Calculated properties

We ran PBEsol ΔSCF on r2SCAN+rVV10 geometries on a C atom (in C4H8O; bonded to 3 H and C) of reacted butanal (inserted into a surface Si-O bond) on amorphous SiO₂ surface at a coverage of 4.1 F atoms per nm² (coverage 0.69 per nm²) (remark: its lab check passed, but had no case like this; one small patch, and a learned potential made the glass; the surface is metastable, as it has a lower form; other products may be lower) and found that its C 1s BE (vs. E_vac of the adsorbate-free surface, one-point calibration to experiment) is 290.51 eV. We ran r2SCAN ΔSCF on r2SCAN+rVV10 geometries on a C atom (bonded to 3 H and O; one of 4 alike) of intact adsorbed Hf(OMe)4 on clean (111) surface of copper (coverage 1.14 per nm²) (remark: its lab check passed, but had no case like this) and found that its binding energy Eb of the carbon 1s level with respect to the Fermi energy after calibration to one experimental line is 286.28 eV. We ran PBEsol ΔSCF on r2SCAN+rVV10 geometries on a C atom (bonded to 3 H and C; 2.9 Å above the adsorbate-free surface's top heavy atom) of intact adsorbed AlEt3 on Mo(110) surface with a 1/2 ML (2×1) oxygen overlayer in threefold sites (coverage 0.89 per nm²) (remark: its lab check passed, but had no case like this; at best metastable, as a reacted form is lower) and found that its binding energy Eb of the carbon 1s level with respect to the Fermi energy after calibration to one experimental line is 284.23 eV. We ran RPBE ΔSCF on r2SCAN+rVV10 geometries on a C atom (bonded to O and 2 C) of intact adsorbed acetylacetone (enol) on adsorbate-free CoSi₂(111) cut to expose an intact Si-Co-Si sandwich layer (coverage 0.91 per nm²) (remark: its lab check passed, but had no case like this) and found that its binding energy Eb of the carbon 1s level with respect to the Fermi energy after calibration to one experimental line is 285.62 eV. When a C atom (bonded to 3 H and C; one of 2 alike) of intact adsorbed acetone on OH-terminated m-HfO₂(-111) (terminal OH: 2.3 nm⁻², bridging OH: 2.3 nm⁻²) (coverage 0.76 per nm²) is calculated with r2SCAN ΔSCF on r2SCAN+rVV10 geometries (remark: its lab check passed, but had no case like this; a bond of the surface opens), the C 1s BE (vs. E_vac of the adsorbate-free surface, one-point calibration to experiment) is 289.96 eV. When a C atom (in CH3Zn; bonded to 3 H and Zn) of reacted ZnMe2 (split into CH3Zn (on Ru) and CH3 (on Ru)) on clean (0001) surface of ruthenium (coverage 0.99 per nm²) is calculated with r2SCAN ΔSCF on r2SCAN+rVV10 geometries (remark: its lab check passed, but had no case like this; other products may be lower; a charge-transfer final state, so the main line may lie higher), the binding energy Eb of the carbon 1s level with respect to the Fermi energy after calibration to one experimental line is 282.81 eV. We ran r2SCAN ΔSCF on r2SCAN+rVV10 geometries on a C atom (bonded to 3 H and C; C-C 1.55 Å; one of 3 alike) of intact adsorbed W(NtBu)2(NMe2)2 on bare alpha-Al₂O₃ (0001) (coverage 0.73 per nm²) (remark: its lab check passed, but had no case like this) and found that its C 1s BE (vs. E_vac of the adsorbate-free surface, one-point calibration to experiment) is 290.73 eV. When a C atom (in C4H8O; bonded to H, O and C, and to N of the surface) of reacted butanal (turned into C4H10NO (with NH2 from the slab, on Si)) on β-Si3N4(0001) with 6.0 NH2 and 6.0 NH per nm² (coverage 0.67 per nm²) is calculated with PBEsol ΔSCF on r2SCAN+rVV10 geometries (remark: its lab check passed, but had no case like this; other products may be lower), the C 1s BE (vs. E_vac of the adsorbate-free surface, one-point calibration to experiment) is 291.41 eV. When a C atom (bonded to 3 H and C; one of 3 alike) of intact adsorbed GaEt3 on Ir(111) surface with a 1/4 ML (2×2) oxygen overlayer in fcc hollow sites (coverage 0.98 per nm²) is calculated with r2SCAN ΔSCF on r2SCAN+rVV10 geometries (remark: its lab check passed, but had no case like this; at best metastable, as a reacted form is lower), the binding energy Eb of the carbon 1s level with respect to the Fermi energy after calibration to one experimental line is 283.35 eV. We ran RPBE ΔSCF on r2SCAN+rVV10 geometries on a C atom (bonded to 3 H and N, and to Rh of the surface) of intact adsorbed Ta(NMe2)5 on bare Rh(111) (coverage 1.01 per nm²) (remark: its lab check passed, but had no case like this; at best metastable, as a reacted form is lower) and found that its binding energy Eb of the carbon 1s level with respect to the Fermi energy after calibration to one experimental line is 285.18 eV. We ran r2SCAN ΔSCF on r2SCAN+rVV10 geometries on a C atom (in C13H17HfO; bonded to 3 H and O) of the adsorbed product of the step Si-H* + Hf(MeCp)2Me(OMe) → Si-Hf(MeCp)2(OMe)* + CH4 on H-terminated Si(100)-(2×1) (one H per dimer atom) (coverage 0.85 per nm²) (remark: its lab check passed, but had no case like this; the product may have lower forms) and found that its C 1s BE (vs. E_vac of the adsorbate-free surface, one-point calibration to experiment) is 291.37 eV. When a C atom (in CH3; bonded to 3 H, and to In of the surface) of reacted AlMe3 (split into C2H6Al (on O and Zn) and CH3 (on In)) on clean surface of InGaZnO₄ in the amorphous phase (coverage 0.86 per nm²) is calculated with r2SCAN ΔSCF on r2SCAN+rVV10 geometries (remark: its lab check passed, but had no case like this; one small patch, and a learned potential made the glass; other products may be lower), the C 1s BE (vs. E_vac of the adsorbate-free surface, one-point calibration to experiment) is 289.48 eV. We ran RPBE ΔSCF on r2SCAN+rVV10 geometries on a C atom (in C4H10Ga; bonded to 2 H, C and Ga) of reacted GaEt3 (split into C4H10Ga (on Si and Ti) and C2H5 (on Si and Ti)) on TiSi₂(001) (Strukturbericht C54, clean surface) (coverage 0.64 per nm²) (remark: its lab check passed, but had no case like this; the thin slab distorts; the surface is metastable, as it has a lower form; other products may be lower) and found that its binding energy Eb of the carbon 1s level with respect to the Fermi energy after calibration to one experimental line is 284.54 eV. When a C atom (bonded to 2 H, C and Sn; one of 4 alike) of gaseous tetraethyltin (SnEt4) (isolated molecule) is calculated with PBEsol ΔSCF on r2SCAN+rVV10 geometries, the carbon 1s ionisation energy referred to the vacuum level and calibrated against one measured line is 289.58 eV and the C 1s core-level shift with respect to C bound to 4 H atoms in gaseous CH₄ is -1.26 eV. When a C atom (in C2H3O2; bonded to 2 O and C) of reacted acetic acid (split into C2H3O2 (on Zr) and H (on O)) on hydroxylated monoclinic ZrO2(-111), with 4.5 bridging OH per nm² (coverage 0.75 per nm²) is calculated with PBEsol ΔSCF on r2SCAN+rVV10 geometries (remark: its lab check passed, but had no case like this; other products may be lower; less sure, as electrons probably drifted into a level that the hole pulls down), the C 1s BE (vs. E_vac of the adsorbate-free surface, one-point calibration to experiment) is 293.33 eV. When a C atom (in C5H15N2Si; bonded to 3 H and Si, and to W of the surface) of reacted SiMe2(NMe2)2 (split into C5H15N2Si (on W) and CH3 (on W)) on bare W(110) (coverage 0.88 per nm²) is calculated with r2SCAN ΔSCF on r2SCAN+rVV10 geometries (remark: its lab check passed, but had no case like this; other products may be lower), the binding energy Eb of the carbon 1s level with respect to the Fermi energy after calibration to one experimental line is 283.96 eV.